Li6PCl3 [C2/m]
functional: r2SCAN meta-GGA
calculated density: 1.55 g/cm^3
atomization energy per atom: 3.18 eV per atom

Lu2NBr2 [R-3m]
functional: rev-vdW-DF2
calculated density: 8.36 g/cm^3
signed distance to the hull of all other phases (positive above): -6 meV/atom
N(E_F): 0.27 per eV per atom

rhombohedral LiTaN₂ [R3̄m]
functional: r2SCAN+rVV10
calculated density: 8.70 g/cm^3
signed distance to the hull of all other phases (positive above): 49 meV/atom
atomization energy per atom: 6.16 eV per atom

cubic Rb₂AgRhI₆ [Fm3̄m]
functional: r2SCAN+rVV10
calculated density: 5.28 g/cm^3
signed distance to the hull of all other phases (positive above): 72 meV/atom
atomization energy per atom: 2.76 eV per atom

cubic lead tetrachloride (PbCl₄) [P4̄3m]
functional: r2SCAN+rVV10
calculated density: 3.91 g/cm^3
signed distance to the hull of all other phases (positive above): 118 meV/atom
atomization energy per atom: 2.51 eV per atom

tetragonal LuAg₂ [I4/mmm]
functional: r2SCAN meta-GGA
calculated density: 10.78 g/cm^3
atomization energy per atom: 3.67 eV per atom
N(E_F): 0.32 per eV per atom

orthorhombic Be₂ThB₂O₇ [Pmn2₁]
functional: r2SCAN meta-GGA
calculated density: 6.32 g/cm^3
signed distance to the hull of all other phases (positive above): 25 meV/atom
atomization energy per atom: 6.91 eV per atom

hexagonal Na₂Zn₃As₂Te [P6₃mc]
functional: r2SCAN meta-GGA
calculated density: 4.69 g/cm^3
signed distance to the hull of all other phases (positive above): -2 meV/atom
atomization energy per atom: 2.39 eV per atom

orthorhombic HfTcBeB [Amm2]
functional: r2SCAN meta-GGA
calculated density: 10.50 g/cm^3
signed distance to the hull of all other phases (positive above): 54 meV/atom
atomization energy per atom: 6.30 eV per atom
N(E_F): 0.07 per eV per atom

hexagonal URe₂ [P6₃/mmc]
functional: r2SCAN meta-GGA
calculated density: 18.62 g/cm^3
atomization energy per atom: 6.84 eV per atom

tetragonal Ca₃Cu₂FeN₄ [P4̄m2]
functional: DFT (PBEsol)
calculated density: 4.39 g/cm^3
N(E_F): 0.42 per eV per atom

GaAsCl8 [F-43m]
functional: r2SCAN+D4
calculated density: 2.44 g/cm^3
signed distance to the hull of all other phases (positive above): 27 meV/atom

Li2ReO3 [R-3c]
functional: r2SCAN meta-GGA
calculated density: 7.83 g/cm^3
signed distance to the hull of all other phases (positive above): 116 meV/atom
atomization energy per atom: 5.05 eV per atom

cubic rubidium hexafluorohafnate (Rb₂HfF₆) [Fm3̄m]
functional: r2SCAN meta-GGA
calculated density: 4.52 g/cm^3
signed distance to the hull of all other phases (positive above): 51 meV/atom
atomization energy per atom: 5.11 eV per atom

tetragonal Ca₄Tl₃H₂ [I4/mmm]
functional: r2SCAN+rVV10
calculated density: 6.22 g/cm^3
signed distance to the hull of all other phases (positive above): 14 meV/atom
atomization energy per atom: 2.87 eV per atom
N(E_F): 0.48 per eV per atom

monoclinic aluminum tantalate (AlTaO₄) [P2/c]
functional: DFT (PBEsol)
calculated density: 7.49 g/cm^3
lab value: AlTaO4 (alumotantite, Pbcn): density 7.47 g/cm³

monoclinic Li₅InO₄ [P2/m]
functional: r2SCAN+rVV10
calculated density: 3.93 g/cm^3
signed distance to the hull of all other phases (positive above): 5 meV/atom
atomization energy per atom: 4.21 eV per atom

monoclinic Zn₂(NH₂)F₃ [Pc]
functional: r2SCAN+rVV10
calculated density: 4.03 g/cm^3
atomization energy per atom: 3.54 eV per atom

tetragonal Cd₂OF₂ [P4̄m2]
functional: r2SCAN+D4
calculated density: 6.44 g/cm^3
signed distance to the hull of all other phases (positive above): 152 meV/atom

tetragonal HfCuGe₂ [P4/nmm]
functional: r2SCAN meta-GGA
calculated density: 9.96 g/cm^3
signed distance to the hull of all other phases (positive above): -3 meV/atom
atomization energy per atom: 4.92 eV per atom
N(E_F): 0.36 per eV per atom

triclinic Ta₂NbN₃S₃ [P1̄]
functional: r2SCAN meta-GGA
calculated density: 6.07 g/cm^3
atomization energy per atom: 6.20 eV per atom

monoclinic Ag₃SBr₃Cl [C2]
functional: r2SCAN+rVV10
calculated density: 5.35 g/cm^3
signed distance to the hull of all other phases (positive above): 28 meV/atom
atomization energy per atom: 2.67 eV per atom

tetragonal thorium oxytelluride (ThOTe) [P4/nmm]
functional: r2SCAN meta-GGA
calculated density: 8.52 g/cm^3
signed distance to the hull of all other phases (positive above): -92 meV/atom
atomization energy per atom: 6.58 eV per atom
lab value: density 9.72 g/cm³ (PbFCl type, X-ray density, X-ray diffraction)

orthorhombic scandium oxychloride (ScOCl) [Cmcm]
functional: r2SCAN+rVV10
calculated density: 2.74 g/cm^3
signed distance to the hull of all other phases (positive above): 27 meV/atom
atomization energy per atom: 6.11 eV per atom